Simulation summary

low-density non-crystalline InGaZnO4 (mass density 4.75 g/cm³), O atom (bonded to 1 In, 1 Ga and 1 Zn at 1.86 to 2.05 Å), quenched sample no. 5, free of defects by r²SCAN with semicore states (remark: such values missed their lab check; a learned potential made the glass) → ¹⁷O quadrupolar coupling constant C_Q 5.48 MHz
amorphous In-Ga-Zn oxide (In:Ga:Zn = 2:1:1), O atom (bonded to 2 Ga and 2 Zn at 1.89 to 2.06 Å), defect-free, quenched sample 3 by r²SCAN (remark: such values missed their lab check; a learned potential made the glass; the sign means little, as η is near 1) → ¹⁷O quadrupolar coupling constant C_Q -2.09 MHz, quadrupole asymmetry parameter η 0.91
amorphous multicomponent oxide with In, Ga and Zn cations in a mole ratio of 2:1:2, O atom (bonded to 2 In and 2 Ga at 1.88 to 2.56 Å), quenched sample no. 1, free of defects by r²SCAN with semicore states (remark: such values missed their lab check; a learned potential made the glass) → ¹⁷O quadrupolar coupling constant C_Q 4.17 MHz
amorphous InZnO_x (In/Zn = 5/1), O atom (bonded to 4 In; 3.76 Å from the defect) at an O vacancy holding one H (charge +1; as H on metal; the missing O was bonded to 1 In and 2 Zn; nearest metals In at 1.8 Å, Zn at 2.1 Å, Zn at 2.7 Å, In at 3.6 Å and In at 3.6 Å) by LAK on r²SCAN geometries (remark: such values missed their lab check; a learned potential made the glass) → ¹⁷O quadrupolar coupling constant C_Q -1.88 MHz